Calculated properties

compound & symmetry & method & result \\
\hline
Ho(OH)3 & P63/m & r²SCAN & Pugh's ratio B/G 2.34; longitudinal sound velocity v$_L$ 4.76 km/s; shear wave velocity 2.48 km/s; v$_m$ 2.78 km/s; T$_{Debye}$ 407 K; minimal lattice thermal conductivity (k$_{min}$) 1.3 W m-1 K-1 \\
ScRuSn & No. 63 & r²SCAN & abs(C$_Q$) for Ru 26.4 MHz; highest NQR transition frequency for Ru 7.84 MHz; principal component of the electric field gradient at the tin site -7.73 ×10²¹ V/m²; EFG asymmetry parameter η at the Sn site 0.32 \\
AcNiPuO$_6$ & No. 149 & r2SCAN+U & calculated minimum direct energy gap 1.62 eV; calculated band gap with SOC 1.20 eV \\
orthorhombic LaInO3 & Pnma & r²SCAN & pressure derivative of the band gap 45.9 meV/GPa; calculated hydrostatic deformation potential of the gap (dE_g/dlnV) -7.28 eV; calculated rate of change of the minimum vertical gap with the natural logarithm of volume -7.28 eV; bulk modulus 159 GPa \\